First-principles data

We ran rev-vdW-DF2 on Cu(CH3CH(CH3)NC(CH2)NCH(CH3)CH3) adsorbed on Al/Cu-terminated η2-CuAl(001) (axes b < c < a) and found that its r(Cu–N) within the adsorbate is 1.99 Å.